Formula & Symmetry & System & Method & Result \\
\hline
(11$\bar{2}$0)-oriented trigonal MgZn$_2$Te$_3$ surface & P3m1, no. 156 & film 8.7 angstroms in thickness & HSE06@PBE & calculated min. direct gap 2.796 eV \\
tetragonal NiCu & P4/nmm, no. 129 & - & DFT (PBEsol) & ΔH$_f$ 0.01 eV per atom \\
orthorhombic CsHClF & Ima2, no. 46 & - & optB86b-vdW & calculated band gap 5.17 eV \\
Cd3Hg2S3Se2 & R3m & (11-20) surface, 4.3 Å film & PBE+D3(BJ) & electron affinity χ 3.83 eV \\